DFT results

Crystal; Space group; System; Functional; d_min(Br–Ta), q = +2 [Å]; Br off-site displacement, q = +2 [Å]
Ta3N5; Cmcm, #63; Br_N, occupying 8f with 3 Ta neighbours at an average 2.01 Å; r2SCAN; 2.53; 1.08